DFT results

- SiF2I* dissociation to SiFI* and F* on C54-phase TiSi2(131) with mixed Si/Ti termination (indexed with a < b < c): rev-vdW-DF2 stretched F-Si bond length in the TS geometry (bond breaking) 2.15 Å, magnitude of the imaginary frequency at the transition state in the rigid-slab approximation 166 1/cm, net adsorbate charge at the transition state from Bader analysis -0.81 e, zero-point energy correction to the forward activation energy -0.02 eV